B19 TiAu, biaxially strained by -3% in the (100) plane, cell otherwise fixed / LDA / calculated band gap 0.00 eV
ordered Zn₀.₂₅Cd₀.₇₅Te [P3m1] / r2SCAN (remark: without LO-TO splitting) / top zone-centre optical mode 179 cm^-1
LiHfPtIn [F-43m] / r2SCAN / average volume per atom 16.9 Å3/atom
InAl₃P₃As [Pmm2], fixed GaAl₃P₃As cell / r2SCAN / avg. NN distance rNN 2.365 Å / mean distance d_avg of the 4 nearest atoms from the In site 2.485 Å
LiPbNO [R3m] / PBEsol (remark: without LO-TO splitting) / top zone-centre optical mode 550 cm^-1
Tl₂CuSbS₄ [I-42m] / PBEsol / average volume per atom 26.8 Å3/atom
CrGeF₆ [R-3] / LDA / net magnetization 0.50 μB/atom
Ir₂Ni₄In₂BC [I4/mmm] / MACE-MPA-0 (machine-learned potential) / bulk modulus 172 GPa
PdSbSe [Pmn2₁] / PBEsol / bulk resistivity at room temperature 28.9 μΩ-cm
RuNi2Cu [P-6m2] / HSE06 (remark: without LO-TO splitting) / top zone-centre optical mode 269 cm^-1
LiK₂AlCl₆ [Fm-3m] / SevenNet-0 (machine-learned potential) / Hill shear modulus 13.48 GPa / E_Hill 34.62 GPa / elastic stiffness coefficient c11 43.19 GPa / elastic stiffness coefficient c12 18.49 GPa / elastic stiffness coefficient c44 14.29 GPa / ν_VRH 0.284
MgSbO₂F [P2₁/m], +2% uniaxial deformation along [001] / r²SCAN+rVV10 / lattice constant a 4.651 Å / b lattice parameter 3.854 Å / c-axis lattice parameter 7.333 Å / mass density 4.980 g/cm^3 / avg. NN distance rNN 1.970 Å / minimum first-shell distance around Mg 1.883 Å
Al2Ga2N3P [Cm] / r2SCAN / calculated band gap 0.58 eV
IrClBr₃ [Cc] / HSE06+D3(BJ) / average volume per atom 25.9 Å3/atom
VRu₂Zn [P4/mmm] / vdW-DF3-opt2 / density of states N(E) averaged over approximately EF ± 0.2 eV 0.690 states/eV per atom / average Fermi velocity 3.492 10⁵ m/s / Hill shear modulus 90.19 GPa / E_Hill 239.5 GPa / elastic stiffness coefficient c11 358.8 GPa / elastic stiffness coefficient c12 178.4 GPa
YRhAuIn [Pmmm] / PBEsol (remark: without LO-TO splitting) / top zone-centre optical mode 185 cm^-1
InAl₃P₂Sb₂ [Cm], -2% isotropic strain within the (001) plane / HSE06 / softest optical mode frequency at q = 0 (negative if unstable) 51.84 cm^-1
RuCo₂Ag [P3m1], at p = 9 GPa / OFR2 / average volume per atom 12.4 Å3/atom
Ba₂LuPO₆ [Fm-3m] / HSE06 / conduction-band effective mass 0.40 m_e
Sr₂Au₂AsPO₈ [Amm2] / r²SCAN+D3(BJ) / average ε∞ 3.697 / direction-averaged n(0) 1.923
Cu₂VTeS₃ [Cm], +1.5% isotropic strain within the (001) plane / rVV10 / calculated band gap 0.00 eV
Ca₂NI [P6₃/mmc], at p = 1.5 GPa / PBEsol / softest optical mode frequency at q = 0 (negative if unstable) 55.32 cm^-1 / average ε∞ 5.913 / direction-averaged n(0) 2.432 / double refraction (ne − no) 0.014
Ca3MgCdAl [I4/mmm] / PBEsol / density of states N(E) averaged over approximately EF ± 0.4 eV 0.640 states/eV per atom / Hill shear modulus 20.85 GPa / E_Hill 51.83 GPa / maximum zone-centre phonon frequency ω_max of the modelled cell 221.9 cm^-1 / energy relative to the composition-weighted average of Ca₃Mg₂Al and Ca₃Cd₂Al in their P4/mmm forms 2.840 meV per atom / ν_VRH 0.243
zincblende BeSe [F-43m] / PET-OMat-S (machine-learned potential) / mean κ_lat (T = 300 K) 108.2 W/(m K) / κl,avg (300 K, no isotope scattering) 271.1 W/(m K)